Crystal & Case & Method & Remark & Electronic reaction energy [eV] & Reaction free energy with each gas at 1 bar (200 °C) [eV] & Reaction free energy with each gas at 1 bar (300 °C) [eV] & Reaction free energy with each gas at 1 bar (400 °C) [eV] \\
\hline
reaction MoH2(EtCp)2(g) + 4 H2(g) → Mo(s) + 7 C2H4(g) & - & r2SCAN+rVV10//rev-vdW-DF2 & this method missed its lab check, putting depositions too far uphill & 2.62 & 0.65 & 0.15 & -0.32 \\
the reaction Ru(dmbd)(CO)3(g) + 3 HCHO(g) → Ru(s) + CH3CCH(g) + 3 C2H4(g) + 3 CO2(g) & dmbd: 2,3-dimethylbutadiene & r2SCAN+rVV10//rev-vdW-DF2 & this method missed its lab check, putting depositions too far uphill & -0.35 & -2.33 & -2.74 & -3.13 \\